DFT results

Within r2SCAN-D4//ωB97X-D3(BJ), the electron-induced dipolar dissociation of gaseous RuF3 into F⁻ and RuF2⁺ (remark: not checked against measurements) is found to have a reaction threshold energy from thermochemistry at 0 K of 10.41 eV.

the gas-phase DEA reaction NiFCl + e⁻ → NiCl⁻ + F was studied in B2GP-PLYP-D3(BJ)//ωB97X-D3(BJ) (remark: not checked against measurements; a ground state's spin is unsure), where its reaction threshold energy from thermochemistry at 0 K equals 3.55 eV.

the gas-phase dissociative ionization e⁻ + Ta(O)Me → TaO + CH3⁺ + 2 e⁻ was studied in CCSD(T)//ωB97X-D3(BJ) (remark: not checked against measurements), where its reaction threshold energy from thermochemistry at 0 K equals 12.29 eV.

Within ωB97M-V//ωB97X-D3(BJ), the gas-phase dissociative electron attachment e⁻ + SiMe3(nBu) → SiMe3 + nBu⁻ (remark: not checked against measurements) is found to have a reaction threshold energy from thermochemistry at 0 K of 3.92 eV.

Within ωB97M-V//ωB97X-D3(BJ), the gas-phase dissociative electron attachment e⁻ + RuCl3Br → RuCl3 + Br⁻ (remark: not checked against measurements; a ground state's spin is unsure) is found to have a reaction threshold energy from thermochemistry at 0 K of -1.41 eV.

the gas-phase dissociative electron attachment e⁻ + Ga(OEt) → Ga + OEt⁻ was studied in PBE0-D3(BJ)//ωB97X-D3(BJ) (remark: not checked against measurements), where its reaction threshold energy from thermochemistry at 0 K equals 2.41 eV.

Within r2SCAN-D4//ωB97X-D3(BJ), the gas-phase dissociative electron attachment e⁻ + SnCl3(NHMe) → SnCl3⁻ + NHMe (remark: not checked against measurements) is found to have a reaction threshold energy from thermochemistry at 0 K of -1.54 eV.

Within B2GP-PLYP-D3(BJ)//ωB97X-D3(BJ), the electron-induced dipolar dissociation of gaseous NbOBr2 into Br⁻ and NbOBr⁺ (remark: not checked against measurements) is found to have a reaction threshold energy from thermochemistry at 0 K of 8.74 eV.

Within B2GP-PLYP-D3(BJ)//ωB97X-D3(BJ), the gas-phase dissociative electron attachment e⁻ + B(OMe)3 → B(OMe)2 + OCH3⁻ (remark: not checked against measurements) is found to have a reaction threshold energy from thermochemistry at 0 K of 4.22 eV.

Within ωB97M-V//ωB97X-D3(BJ), the gas-phase dissociative ionization e⁻ + Mg(NH2)(OtBu) → Mg(OtBu) + NH2⁺ + 2 e⁻ (remark: not checked against measurements) is found to have a reaction threshold energy from thermochemistry at 0 K of 14.74 eV.

Within ωB97M-V//ωB97X-D3(BJ), the gas-phase dissociative electron attachment e⁻ + ZnH(vinyl) → Zn(vinyl) + H⁻ (remark: not checked against measurements) is found to have a reaction threshold energy from thermochemistry at 0 K of 2.68 eV.

Within CCSD(T)//ωB97X-D3(BJ), the gas-phase dissociative electron attachment e⁻ + IrI(CO) → IrI⁻ + CO (remark: not checked against measurements; a ground state's spin is unsure) is found to have a reaction threshold energy from thermochemistry at 0 K of 0.30 eV.

the gas-phase dissociative ionization e⁻ + Hf(OMe) → Hf + OCH3⁺ (rearranged) + 2 e⁻ was studied in B2GP-PLYP-D3(BJ)//ωB97X-D3(BJ) (remark: not checked against measurements; an atom's spin-orbit lowering may be too small), where its reaction threshold energy from thermochemistry at 0 K equals 12.48 eV.

the gas-phase ion-pair formation e⁻ + EtNH2 → CH2NH2⁺ + CH3⁻ + e⁻ (parent molecule: ethylamine) was studied in r2SCAN-D4//ωB97X-D3(BJ) (remark: not checked against measurements), where its reaction threshold energy from thermochemistry at 0 K equals 9.71 eV.

the gas-phase ion-pair formation e⁻ + Ta(NMe2)3 → Ta(NMe2)2⁺ + NMe2⁻ + e⁻ was studied in B2GP-PLYP-D3(BJ)//ωB97X-D3(BJ) (remark: not checked against measurements; a ground state's spin is unsure), where its reaction threshold energy from thermochemistry at 0 K equals 9.10 eV.

Within B2GP-PLYP-D3(BJ)//ωB97X-D3(BJ), the gas-phase dissociative electron attachment e⁻ + TiCp2Me → TiCpMe + Cp⁻ (remark: not checked against measurements) is found to have a reaction threshold energy from thermochemistry at 0 K of 2.28 eV.

the gas-phase dissociative electron attachment e⁻ + AlMeI → AlI + CH3⁻ was studied in B2GP-PLYP-D3(BJ)//ωB97X-D3(BJ) (remark: not checked against measurements), where its reaction threshold energy from thermochemistry at 0 K equals 1.53 eV.

the gas-phase dissociative ionization e⁻ + InH(NH2)2 → In(NH2)2⁺ + H + 2 e⁻ was studied in CCSD(T)//ωB97X-D3(BJ) (remark: not checked against measurements), where its reaction threshold energy from thermochemistry at 0 K equals 9.74 eV.

Within CCSD(T)//ωB97X-D3(BJ), the gas-phase ion-pair formation e⁻ + FeI(CO) → Fe(CO)⁺ + I⁻ + e⁻ (remark: not checked against measurements) is found to have a reaction threshold energy from thermochemistry at 0 K of 7.47 eV.

Within B2GP-PLYP-D3(BJ)//ωB97X-D3(BJ), the gas-phase dissociative ionization e⁻ + Cu(acac)(N2) → Cu(N2)⁺ + acac + 2 e⁻ (acac: acetylacetonato) (remark: not checked against measurements) is found to have a reaction threshold energy from thermochemistry at 0 K of 11.12 eV.

Cl-atom loss on electron ionization of gaseous NiOCl (products: NiO⁺ + Cl + 2 e⁻) was studied in CCSD(T)//ωB97X-D3(BJ) (remark: not checked against measurements; some of this molecule's thresholds have a large triples correction), where its reaction threshold energy from thermochemistry at 0 K equals 12.74 eV.

Within r2SCAN-D4//ωB97X-D3(BJ), the electron-induced dipolar dissociation of gaseous SiH3(OAc) into H⁻ and SiH2(OAc)⁺ (remark: not checked against measurements) is found to have a reaction threshold energy from thermochemistry at 0 K of 9.22 eV.

the gas-phase dissociative ionization e⁻ + tBuNH2 → CH3C(CH2)(CH3)NH2 + H⁺ + 2 e⁻ (parent molecule: tert-butylamine) was studied in CCSD(T)//ωB97X-D3(BJ), where its reaction threshold energy from thermochemistry at 0 K equals 17.92 eV.

the gas-phase dissociative electron attachment e⁻ + MgCpBr → MgCp + Br⁻ was studied in B2GP-PLYP-D3(BJ)//ωB97X-D3(BJ) (remark: not checked against measurements), where its reaction threshold energy from thermochemistry at 0 K equals 1.02 eV.

Within PBE0-D3(BJ)//ωB97X-D3(BJ), the gas-phase dissociative ionization e⁻ + IrCp(CO)(N2) → Ir(CO)(N2)⁺ + Cp + 2 e⁻ (remark: not checked against measurements) is found to have a reaction threshold energy from thermochemistry at 0 K of 11.81 eV.

the gas-phase dissociative electron attachment e⁻ + BMe2(NH2) → BMe2⁻ + NH2 was studied in r2SCAN-D4//ωB97X-D3(BJ) (remark: not checked against measurements), where its reaction threshold energy from thermochemistry at 0 K equals 5.64 eV.

Within PBE0-D3(BJ)//ωB97X-D3(BJ), the gas-phase DEA channel Ru(CO)3(PH3) + e⁻ → Ru(CO)3⁻ + PH3 (remark: not checked against measurements) is found to have a reaction threshold energy from thermochemistry at 0 K of -0.19 eV.

Within B2GP-PLYP-D3(BJ)//ωB97X-D3(BJ), the gas-phase ion-pair formation e⁻ + nBu → C2H5⁻ + C2H4⁺ + e⁻ (parent molecule: butyl radical) (remark: not checked against measurements) is found to have a reaction threshold energy from thermochemistry at 0 K of 11.52 eV.

the gas-phase dissociative ionization e⁻ + SbH2(OiPr) → SbH2⁺ + OiPr + 2 e⁻ was studied in ωB97M-V//ωB97X-D3(BJ) (remark: not checked against measurements), where its reaction threshold energy from thermochemistry at 0 K equals 11.35 eV.

Within PBE0-D3(BJ)//ωB97X-D3(BJ), the gas-phase ion-pair formation e⁻ + InMe2F → InMe2⁺ + F⁻ + e⁻ (remark: not checked against measurements) is found to have a reaction threshold energy from thermochemistry at 0 K of 7.65 eV.

the gas-phase dissociative electron attachment e⁻ + CF2Cl → CF2⁻ + Cl was studied in CCSD(T)//ωB97X-D3(BJ) (remark: not checked against measurements), where its reaction threshold energy from thermochemistry at 0 K equals 1.84 eV.

the gas-phase reaction e + AuI → I⁺ + Au + 2e was studied in CCSD(T)//ωB97X-D3(BJ) (remark: not checked against measurements; includes a large, rough spin-orbit shift), where its reaction threshold energy from thermochemistry at 0 K equals 12.56 eV.